DFT results

- Ba3V2O8 (space group R-3m): r2SCAN, of the electrons alone, at long wavelengths birefringence 0.011, refractive index 1.918
- Ca3MgSi2O8 (space group Pmc21): r2SCAN+U, of the electrons alone, at long wavelengths birefringence 0.035, refractive index 1.687 [lab value: Ca3MgSi2O8 (merwinite, P21/c): refractive index = 1.711 (at 589 nm); Ca3MgSi2O8 (merwinite, P21/c): size of the birefringence = 0.016]
- NaBiTe2 (space group Fd-3m): r2SCAN, of the electrons alone, at long wavelengths birefringence 0.000, refractive index 3.467
- BaZn2O3 (space group Immm): r2SCAN, of the electrons alone, at long wavelengths birefringence 0.008, refractive index 2.090
- Ca2V2O7 (space group P-1): r2SCAN, of the electrons alone, at long wavelengths birefringence 0.066, refractive index 1.899
- BaCaDy4O8 (space group Pmc21): PBE0, of the electrons alone, at long wavelengths birefringence 0.035, refractive index 1.943
- LaHfSbO6 (space group P312): r2SCAN, of the electrons alone, at long wavelengths birefringence 0.121, refractive index 1.953
- NaAg2GaF6 (space group P21/c): r2SCAN0, of the electrons alone, at long wavelengths birefringence 0.005, refractive index 1.524
- In2TeS2 (space group I41md): r2SCAN, of the electrons alone, at long wavelengths birefringence 0.063, refractive index 2.350
- In2Ge2O7 (space group Fd-3m): HSE06, of the electrons alone, at long wavelengths birefringence 0.000, refractive index 2.015
- BaNb2O6 (space group Pbam): HSE06, of the electrons alone, at long wavelengths birefringence 0.231, refractive index 2.121
- RbTbO2 (space group R-3m): r2SCANh, of the electrons alone, at long wavelengths birefringence 0.103, refractive index 1.837
- BaCdGa4O8 (space group P-31m): r2SCANh, of the electrons alone, at long wavelengths birefringence 0.034, refractive index 1.863
- Bi2(SO4)3 (space group C2/c): HSE06, of the electrons alone, at long wavelengths birefringence 0.069, refractive index 1.715
- KNa2BaFeTi3Si4O18 (space group P1): HSE06, on the structure from r2SCAN+U, of the electrons alone, at long wavelengths birefringence 0.138, refractive index 1.795
- CaZn7O8 (space group P3m1): r2SCAN, of the electrons alone, at long wavelengths birefringence 0.004, refractive index 2.039
- LiScSi2O6 (space group C2/c): HSE06, of the electrons alone, at long wavelengths birefringence 0.011, refractive index 1.687 [lab value: refractive index = 1.702 (spodumene type, at 589 nm, least principal value)]
- CuMoO4-III (space group P-1): HSE06, on the structure from r2SCAN+U, of the electrons alone, at long wavelengths birefringence 0.286, refractive index 2.292
- FeV2O6 (space group C2/c): HSE06, on the structure from r2SCAN+U, of the electrons alone, at long wavelengths birefringence 0.051, refractive index 2.074
- MnZrO3 (space group R3c): HSE06, on the structure from r2SCAN, of the electrons alone, at long wavelengths birefringence 0.045, refractive index 2.089
- Ca2Al2O5 (space group Ima2): r2SCAN, of the electrons alone, at long wavelengths birefringence 0.011, refractive index 1.792
- Ba2Sc2O5 (space group Ima2): PBE0, of the electrons alone, at long wavelengths birefringence 0.009, refractive index 1.928
- Li2MnSnSe4 (space group I-4): HSE06, on the structure from r2SCAN, of the electrons alone, at long wavelengths birefringence 0.084, refractive index 2.257
- rock salt SrO (space group Fm-3m): r2SCAN0, of the electrons alone, at long wavelengths birefringence 0.000, refractive index 1.796 [lab value: refractive index = 1.87 (average index)]
- Ba2SiTe4 (space group P21/m): HSE06, of the electrons alone, at long wavelengths birefringence 0.074, refractive index 2.462
- Lu2MoO6 (space group C2/c): HSE06, of the electrons alone, at long wavelengths birefringence 0.073, refractive index 2.038
- NiMnO2(OH) (space group Cmc21): HSE06, on the structure from r2SCAN, of the electrons alone, at long wavelengths birefringence 0.259, refractive index 2.094
- BaTi6O13 (space group P-1): r2SCANh, of the electrons alone, at long wavelengths birefringence 0.081, refractive index 2.289
- Cs3HgI5 (space group Pbca): r2SCAN, of the electrons alone, at long wavelengths birefringence 0.022, refractive index 1.864
- cubic K2Sn2O3: HSEsol, of the electrons alone, at long wavelengths birefringence 0.000, refractive index 2.119
- palmierite-type Ba3Nb2O8 (space group R-3m): r2SCANh, of the electrons alone, at long wavelengths birefringence 0.030, refractive index 1.858
- Bi4Ta2O11 (space group P-1): HSE06, of the electrons alone, at long wavelengths birefringence 0.079, refractive index 2.280